We ran DFT (PBEsol) on substitutional Au on the Pd site in ThPd in Pnma (substitution level 1/16) and found that its density of states within about 0.4 eV of the Fermi energy is 0.889 states/eV per atom.
When In substituting for Mg in Sc6MgCdC2 in Fm-3m (1 in 4) is calculated with DFT (PBEsol), the energy of substitution is -2.07 eV.